reaction Ru(Me-amd)2(CO)2* → Ru(Me-amd)2(CO)* + CO* on Ru(0001) precovered with 5.0 H per nm², 1.59 nm² cell, Me-amd: N,N'-dimethylacetamidinate; harmonic transition-state theory on optB88-vdW//rev-vdW-DF2 (remark: the same calculation in rev-vdW-DF2 missed its lab check on clean surfaces' barriers; the search may have missed a lower arrangement of the layer; may be too fast, as any rise to the separated fragments isn't counted); log10 of the rate constant of the forward reaction in s⁻¹ at 200 °C: 6.3; log10 of the rate constant of the forward reaction in s⁻¹ at 300 °C: 7.3; log10 of the rate constant of the forward reaction in s⁻¹ at 400 °C: 8.1; log10 of the reactive uptake coefficient at 300 °C, excluding site blocking by the layer: 0.0
α-cristobalite SiO2(101) slab with single (Q3) silanols at a coverage of 4.9 nm⁻², C atom (in C4H12NOSi; bonded to 3 H and O) of the adsorbed product of the step O-SiMe2(NMe2)* + N2O → O-SiMe(NMe2)(OMe)* + N2 (earlier: SiMe2(NMe2)2 binds at O-H and loses NMe2 as HNMe2), at a coverage of 0.61/nm²; PBEsol ΔSCF on r2SCAN+rVV10 geometries (remark: its lab check passed, but had no case like this; the product may have lower forms); C 1s binding energy (referenced to the vacuum level of the adsorbate-free surface, calibrated to one measured line): 292.27 eV
wurtzite AlN with P on 2.08% of the anion sites, stress-free, Al48PN47 cell, single domain; LDA (remark: the same calculation in r2SCAN+rVV10 missed its lab check); d33: 6.1 pm/V; d31: -2.5 pm/V; d15: -3.2 pm/V; d33,f with in-plane substrate clamping, along c: 4.54 pm/V
hafnon (hafnium silicate), hafnium-site vacancy, charge +1, spin 1/2, about C1 symmetry, nucleus: Si with 4 O at 1.62 to 1.63 Å, 3.43 Å from the atom with the most spin; DD-PBE0 on HSE06 geometries (remark: the state is in doubt); site spin magnetisation (Voronoi-cell integration): -0.001 electrons
gaseous YCl3(C2H4), name: trichloro(ethylene)yttrium; ωB97X-D3(BJ); Y–Cl interatomic distance (central atom to ligand): 2.447 Å; distance from the Y centre to the nearest ligand C atom: 2.814 Å; maximum centre-to-ligand Y–C distance: 2.819 Å; smallest C2H4-Y-Cl angle: 93 degrees; largest C2H4-Y-Cl angle: 98 degrees; narrowest Cl–Y–Cl angle: 118 deg
BuSH adsorbed on fluorinated monoclinic HfO2(-111), with 18.3 F per nm², adsorbed as the whole molecule, 0.76 per square nanometre; r2SCAN+rVV10 (remark: the surface is metastable, as it has a lower form; a bond of the surface opens); Bader net charge on the adsorbed molecule or its fragments: 0.17 e; vacuum level shift upon adsorption: -0.62 eV
gas-phase ion-pair formation e⁻ + Ru(dmbd) → Ru⁻ + dmbd⁺ + e⁻, dmbd: 2,3-dimethylbutadiene; CCSD(T)//ωB97X-D3(BJ) (remark: not checked against measurements; some of this molecule's thresholds have a large triples correction; an atom's spin-orbit lowering may be too small); E_th (thermochemical, 0 K): 10.19 eV
an O vacancy near the interface of amorphous HfO2 on amorphous InGaZnO4, 0.1 Å into the amorphous InGaZnO4 from interface 2, total charge +1, reaction: H in the O vacancy → the vacancy + H on a nearby anion; r2SCAN (remark: one path at one site in one model; an end point may not be fully relaxed; the products have a lower arrangement; not checked against measurements); energy of the transition state relative to the final state: 0.27 eV; reaction energy (negative = exothermic): 1.00 eV
Si3Ge (P-4m2) with a substitutional Bi concentration of 7.5×10²⁰/cm³ (2.08% of Si lattice sites), ordered alloy, periodic array of neutral dopants, site beside 2 Si and 2 Ge, at the undoped r2SCAN lattice, site symmetry mm2, no spin-orbit coupling; TASK on r2SCAN geometries (remark: not checked against measurements; another form is close in energy, and other methods may prefer it); scattering potential of the dopant for conduction electrons (product of cell volume and r.m.s. matrix element, wave vector change 0.57 Å⁻¹, 0.21 eV from the band edge): 66 eV Å³
a-InGaZnO4 (low density, 5.24 g/cc), Ga atom (bonded to 5 O; to 4 O without the defect; 3.95 Å from the defect) at an O vacancy holding two H (charge 0; as two H on metals; the missing O was bonded to 1 In, 1 Ga and 1 Zn; nearest metals Ga at 1.7 Å, Zn at 1.8 Å, In at 2.7 Å, Zn at 2.8 Å and In at 3.5 Å); r2SCAN (remark: not checked against measurements; a learned potential made the glass; with the core hole its sign may differ); ΔE_B(Ga 1s, initial state) with respect to the pristine-film Ga average: 0.36 eV; initial-state ΔBE(Ga 1s) vs. the same atom without the defect: 0.49 eV
AlN (0001) face covered with adsorbed hydrogen, reaction AlCl3(g) + H* → AlCl2* + HCl(g) (exchange with a surface group; the molecule's Cl atom bonds to the surface group's H atom, and the rest of the molecule stays on the surface) at a surface Al atom, 3/4 ML H, 1.00 nm² supercell; rev-vdW-DF2//r2SCAN+rVV10 (remark: not checked against measurements; a higher saddle may lie on the way; a lower path may exist; the barrier may be largely the molecule's release from another site); activation barrier from the adsorbed state: 2.69 eV; E_TS relative to separated reactants: -0.10 eV; reverse barrier height with respect to the products in their adsorbed state: 0.59 eV
bare monoclinic ZrO2(-111), O atom (bonded to C, and to Zr of the surface) of intact adsorbed acetic acid, coverage 0.75 per nm²; r2SCAN ΔSCF on r2SCAN+rVV10 geometries (remark: its lab check passed, but had no case like this; at best metastable, as a reacted form is lower); O 1s binding energy (referenced to the vacuum level of the adsorbate-free surface, calibrated to one measured line): 536.33 eV; O 1s BE shift from the substrate signal: 1.18 eV; O 1s XPS shift due to initial-state effects, measured from the substrate's own peak: 0.09 eV; O 1s core-level shift from the substrate line (final-state part only): 1.09 eV
MoO2Cl(OH2)⁺ formation from gas-phase MoO2Cl2(OH2) (e⁻ + MoO2Cl2(OH2) → MoO2Cl(OH2)⁺ + Cl + 2e⁻); B2GP-PLYP-D3(BJ)//ωB97X-D3(BJ) (remark: not checked against measurements); E_th (thermochemical, 0 K): 11.26 eV
Cu [Fm-3m], B trapped at a vacancy; r2SCAN (remark: not checked against measurements); log₁₀(N_vac/N_host) for a trapped B fraction of 0.5 at T = 100 °C: -16.8; log₁₀(N_vac/N_host) for a trapped B fraction of 0.5 at T = 400 °C: -10.3; log₁₀(N_vac/N_host) for a trapped B fraction of 0.5 at T = 800 °C: -7.3
the gas-phase dissociative ionization e⁻ + BF3(SMe2) → BF3 + Me2S⁺ + 2 e⁻; CCSD(T)//ωB97X-D3(BJ) (remark: not checked against measurements); E_th (thermochemical, 0 K): 9.02 eV
bare Si(100), with buckled dimers (p(2×2)), C atom (in CH3; bonded to 3 H, and to Si of the surface) of reacted GaMe3 (split into C2H6Ga (on Si) and CH3 (on Si)), coverage 0.85 per nm²; r2SCAN on r2SCAN+rVV10 geometries (remark: other products may be lower); ground-state partial charge on C from Bader analysis: -0.65 e; C Bader charge (core-hole state, incl. hole charge): -1.39 e; adsorbate's uptake of Bader electrons in response to core ionisation (overstates the charge transfer): 0.23
polar Pca2₁ HfO2 containing Y on 6.25% of cation sites together with compensating O-site vacancies on 1.56% of O sites, (001) thin film under +2% biaxial strain, one quasirandom Hf30Y2O63 supercell; r2SCAN+rVV10; average Born effective charge of Y: 3.94 e; average Born effective charge of Hf: 5.16 e; average Born effective charge of O: -2.58 e
gas-phase dissociative electron attachment e⁻ + BMe2(OiPr) → BMe2⁻ + OiPr; ωB97M-V//ωB97X-D3(BJ) (remark: not checked against measurements); E_th (thermochemical, 0 K): 5.88 eV
bare Mo(110), inhibitor layer of (diethylamino)trimethylsilane (bound by SiMe3(NEt2) → C4H10N* + SiC3H9*), 1.54 nm² cell; r2SCAN+rVV10 (remark: this method missed its lab check on layers' densities and losses); ΔE_rxn per added molecule, 0 → 0.7 nm⁻²: -2.74 eV; ΔE_rxn per added molecule, 0.7 → 1.3 nm⁻²: -2.54 eV; ΔE_rxn per added molecule, 1.3 → 2 nm⁻²: 0.41 eV
gaseous ReOF4, name: tetrafluorooxorhenium; binary-encounter-Bethe (BEB) theory on Hartree-Fock orbitals with an ωB97M-V threshold (remark: not checked against measurements; Hartree-Fock's electronic state may differ from DFT's); total electron-impact ionization cross section Q_ion(100 eV): 8.05 Å²; total electron-impact ionization cross section Q_ion(200 eV): 7.64 Å²; total electron-impact ionization cross section Q_ion(500 eV): 5.17 Å²; total electron-impact ionization cross section Q_ion(1000 eV): 3.33 Å²
the reaction SiHCH3* → CH3* + SiH* on Co/Si-terminated CoSi(100); rev-vdW-DF2 (remark: not checked against measurements); energy change of the surface reaction, each species adsorbed on its own: 0.53 eV
gas-phase reaction GeI2 → GeI + I; a collision-limit estimate on r2SCAN-D4//PBE0-D3(BJ) (remark: not checked against measurements; spin-orbit coupling is treated only roughly); log10 of the upper limit to the high-pressure-limit rate constant (s⁻¹) at 200 °C: -13.0; log10 of the upper limit to the high-pressure-limit rate constant (s⁻¹) at 300 °C: -8.0; log10 of the upper limit to the high-pressure-limit rate constant (s⁻¹) at 400 °C: -4.5
L12 Al3Li(111) under a thin melt-quenched TiN layer, layer areal density 43 atoms/nm², average of 2 samples, 111 Å² in-plane cell; r2SCAN (remark: a learned potential made the layer); mean Al-N bond length at the interface with the substrate, added-atom bonds only: 2.00 Å; mean Al-Ti bond length at the interface with the substrate, added-atom bonds only: 2.94 Å; mean Li-N bond length at the interface with the substrate, added-atom bonds only: 2.12 Å; mean Li-Ti bond length at the interface with the substrate, added-atom bonds only: 2.98 Å
clean (110) surface of tungsten, reaction [C5H14NSi]* + HfCp(OMe)3 → OMe* + [C5H14NSi]Hf(C5H5)(OMe)2* (HfCp(OMe)3 = (cyclopentadienyl)trimethoxohafnium) at a full inhibitor layer of (dimethylamino)trimethylsilane (bound by SiMe3(NMe2) → SiC5H14N* + ½ H2; 2.0 per nm²), 1.48 nm² periodic slab, gas held at 10 Pa; transition-state theory on r2SCAN+rVV10 (remark: not checked against measurements; the product can fall back, so it assumes a further step that takes 1 s; with estimated vibrations); log10 of the net rate per site in s⁻¹ at 150 °C, ignoring competing reactions: -27.7; log10 of the net rate per site in s⁻¹ at 250 °C, ignoring competing reactions: -26.1; log10 of the net rate per site in s⁻¹ at 350 °C, ignoring competing reactions: -24.9
surface reaction CH2C(O)CHC(CH2)O_ads → CH2C(O)CHC(CH)O_ads + H_ads on Rh(111) with 4.0 × 10¹⁴ cm⁻² of preadsorbed N, slab cell with a surface area of 1.01 nm²; rev-vdW-DF2; C-H bond length in the transition state (breaking bond): 1.62 Å; imaginary frequency of the transition state (magnitude, rigid slab): 739 1/cm; Q_ads^TS (Bader, net): -0.56 e; E_ZPE(TS) − E_ZPE(IS): -0.17 eV
Sr–Hf pair (neutral atoms, isolated), lowest-energy state found, zero impact parameter, as a function of c.m. collision energy; scalar-relativistic ωB97M-V (remark: not checked against measurements); closest-approach distance at 300 eV: 0.936 Å; closest-approach distance at 1000 eV: 0.689 Å; closest-approach distance at 3000 eV: 0.510 Å
gas-phase reaction MoCl5 + cyclo[OSiH2OSiH2] → Mo(OSiH2OSiH2Cl)Cl4, second reactant: a molecular model of a siloxane ring of two Si; surface modeled: silica; PW6B95-D3(BJ)//ωB97X-D3(BJ) (remark: not checked against measurements); activation enthalpy at 298 K relative to the separated reactants on the doublet surface: -43.6 kJ mol⁻¹
aqueous Ga(OH)2(H2O)-NHGa(OH)2(H2O) + Cl⁻ reaction (Ga–N cleavage, GaN cluster model), 3 extra explicit H2O, [etchant] = 1 M, incoming ligand coordinates to the metal first; LC-ωPBE-D3(BJ)/SMD//B3LYP-D4 (remark: this method missed its lab check; the metal has fewer neighbors than in many solids, so may react far more easily than its film; the metal may hold too few waters; ωB97M-V's barriers on metals are below measured ones; forms with a further bridge, which can be much lower, were left out); ΔG‡ at 25 °C (maximum rise in G from the reactants or any prior minimum): 57.6 kJ mol⁻¹; log10 k (Eyring, per bond, k in s⁻¹, 25 °C, 1 M etchant): 2.7
the aqueous cleavage of the Si-O bond of Si(CH3)3-OSiH3 (a cluster model of a low-k organosilicate) by F⁻ with NH4⁺, 3 further explicit waters, etchant at 1 mol/L, its parts already together, associative path; ωB97M-V/C-PCM//B3LYP-D4 (remark: this method missed its lab check; the change with temperature is unreliable); log10 of the pseudo-first-order Eyring rate constant per bond in s⁻¹ at 80 °C and 1 mol/L preassociated etchant: -1.0
amorphous indium gallium zinc oxide with an atomic ratio of In:Ga:Zn = 4:2:3, Zn atom (bonded to 5 O at 1.98 to 2.32 Å), defect-free, melt-quenched sample 4; r2SCAN with semicore states (remark: such values missed their lab check; a learned potential made the glass); zinc-67 quadrupolar coupling C_Q: -11.6 MHz
acid dissociation [Mn(H2PO4)(H2O)5]⁺ ⇌ [Mn(HPO4)(H2O)5] + H⁺ in water, ligand, in any protonation state: phosphate; PBE0-D3(BJ)/SMD//B3LYP-D4 with 12 explicit outer waters (remark: the same calculation in ωB97M-V/SMD missed its lab check; the method's mean absolute error on like measurements is 2.2 log units); acidity constant pK_a at 25 °C: 4.0
rock-salt Al0.83Sc0.17N doped with 16.7 at.% Ga (cation basis), unstressed, disorder represented by a single Al32Sc8Ga8N48 quasirandom cell; r2SCAN; a lattice parameter: 4.161 Å